trigonal F18Sb3Tl (P-3) was studied in r²SCAN+rVV10, where its minimum antimony–fluorine bond distance d_min equals 1.85 Å and its minimum thallium–fluorine bond distance d_min equals 2.22 Å.
Within DFT-r2SCAN, rhombohedral La4N3S (R-3m) is found to have a minimum lanthanum–nitrogen bond distance d_min of 2.54 Å and a minimum lanthanum–sulfur bond distance d_min of 2.98 Å.
Within DFT-r2SCAN, rhombohedral Al3Pt4Y (R-3m) is found to have a minimum platinum–aluminum bond distance d_min of 2.48 Å and a minimum yttrium–platinum bond distance d_min of 3.05 Å.
tetragonal Au2La2Sn (P4/mbm) was studied in DFT-r2SCAN, where its Au–Au nearest-neighbor distance equals 2.86 Å, its minimum lanthanum–gold bond distance d_min equals 3.06 Å and its minimum gold–tin bond distance d_min equals 3.22 Å.